Computed values

When the metal atom (of those within 4 Å) whose 1s level changes most at an O vacancy (charge +2) in amorphous multicomponent oxide with In, Ga and Zn cations in a mole ratio of 5:1:3 is calculated with r²SCAN ΔSCF (remark: not checked against measurements; a learned potential made the glass; without the cell's charged background, about 0.2 eV higher per unit of positive charge; most sites include a lasting rearrangement of the glass), the avg. ΔBE(Zn 2p) (6 Zn sites, vs. mean Zn BE of the defect-free film) is 0.68 eV, the min. ΔBE(Zn 2p) (6 Zn sites, vs. mean Zn BE of the defect-free film) is -0.12 eV and the XPS binding-energy shift of Zn 2p from the zinc average in the defect-free film (highest value among 6 sites where the probed atom is Zn) is 1.23 eV.
We ran r²SCAN ΔSCF on a Zn atom (neighbours O at 1.84, 1.85 and 1.93 Å; nearest metal In at 2.95 Å; 3.83 Å from the defect) at interstitial H (charge +1; as a hydroxyl; nearest metals In at 2.6 Å, In at 2.6 Å, Zn at 3.7 Å, Zn at 3.7 Å and Zn at 3.8 Å) in low-density a-InGaZnO4 (ρ = 4.75 g/cm³) (remark: not checked against measurements; a learned potential made the glass; without the cell's charged background, about 0.2 eV higher per unit of positive charge) and found that its zinc 2p core-level binding energy minus its mean value in the film without defects is 0.70 eV.